{"formula": "amorphous HfO₂ with 6.7 OH/nm²", "case": "reaction O-H* + Si2H6 → O-SiH2(SiH3)* + H2, 1.19 nm² cell, gas at 10 Pa", "xc": "transition-state theory on ωB97M-V//r2SCAN+rVV10", "remark": "r2SCAN+rVV10 missed its lab check on sticking probabilities; one patch of a glass that a learned potential made", "Arrhenius activation energy of the reaction from the adsorbed state (250 °C) [eV]": 0.92, "log10 of the rate constant of the reaction from the adsorbed state in s⁻¹ (250 °C)": 1.8, "log10 of the reverse rate constant in s⁻¹ (250 °C)": 2.2, "log10 of the reaction probability per collision (250 °C)": -7.9}